Calculated properties

## Hf + Os system (two neutral atoms in free space), lowest electronic state found, head-on collision, by centre-of-mass energy
scalar-relativistic PBE0 results
remark: not checked against measurements; lacks spin-orbit coupling, which matters here
internuclear separation at closest approach for E = 1 eV: 1.686 angstrom
internuclear separation at closest approach for E = 3 eV: 1.645 angstrom
internuclear separation at closest approach for E = 10 eV: 1.545 angstrom
internuclear separation at closest approach for E = 30 eV: 1.396 angstrom
internuclear separation at closest approach for E = 100 eV: 1.185 angstrom

## Al + Bi system (two neutral atoms in free space), lowest electronic state found, head-on collision, by centre-of-mass energy
scalar-relativistic Hartree-Fock results
remark: not checked against measurements; lacks spin-orbit coupling, which matters here
internuclear separation at closest approach for E = 1 eV: 2.181 angstrom
internuclear separation at closest approach for E = 3 eV: 1.992 angstrom
internuclear separation at closest approach for E = 10 eV: 1.694 angstrom
internuclear separation at closest approach for E = 30 eV: 1.390 angstrom
internuclear separation at closest approach for E = 100 eV: 1.079 angstrom

## Co + Ni system (two neutral atoms in free space), lowest electronic state found, head-on collision, by centre-of-mass energy
scalar-relativistic PBE0 results
remark: not checked against measurements
internuclear separation at closest approach for E = 1000 eV: 0.523 angstrom
internuclear separation at closest approach for E = 3000 eV: 0.3733 angstrom

## S + Pt system (two neutral atoms in free space), lowest electronic state found, head-on collision, by centre-of-mass energy
scalar-relativistic PBE0 results
remark: not checked against measurements; lacks spin-orbit coupling, which matters here
internuclear separation at closest approach for E = 1 eV: 1.617 angstrom
internuclear separation at closest approach for E = 3 eV: 1.566 angstrom
internuclear separation at closest approach for E = 10 eV: 1.450 angstrom
internuclear separation at closest approach for E = 30 eV: 1.279 angstrom
internuclear separation at closest approach for E = 100 eV: 1.048 angstrom